First-principles data

| Formula | System | Functional | Remark | Result |
|---|---|---|---|---|
| w-aluminum nitride | N–Zr defect pair (Nᵢ–Zr_Al), charge +1, spin 1/2, about C1 symmetry, nucleus: N with 4 Al at 1.86 to 1.91 Å, 2.79 Å from the atom with the most spin | hybrid DFT (HSE06) | - | p-projected spin magnetization within the atom's PAW sphere 0.021 electrons |
| bare Mo(110) | C atom (bonded to 3 H and Si; one of 3 alike) of intact adsorbed SiMe3(OH), coverage 0.89 per nm² | RPBE ΔSCF on r2SCAN+rVV10 geometries | its lab check passed, but had no case like this | binding energy of the C 1s photoemission line (zero at the Fermi level, calibrated using one measured line) 284.44 eV |
| vacancy-compensated Sr-doped Pca2₁ Hf₀.₅Zr₀.₅O₂, Sr on 3.12% of cation sites and vacancies on 1.56% of O sites | (111) epitaxial film, biaxial strain of +1%, alloy modelled by one Zr₁₆Hf₁₅SrO₆₃ SQS, spatially uniform switching by oxygen transit through the metal planes, via Pbcm | DFT (PBEsol) | not checked against measurements | ferroelectric switching energy barrier 151.3 meV per formula unit; end-point energy difference of the switching path (final minus initial) at fixed dopant arrangement 0.5 meV per formula unit; half the switched polarization along c 66.5 μC/cm² |
| hydroxylated bixbyite In2O3(111), with 3.4 bridging OH per nm² | reaction O-H* + SiH2(NEt2)2 → O-SiH2(NEt2)* + HNEt2 (first ligand exchange), 1.78 nm² cell | r2SCAN+rVV10 | - | ZPE(separated products) − ZPE(separated reactants) 0.04 eV |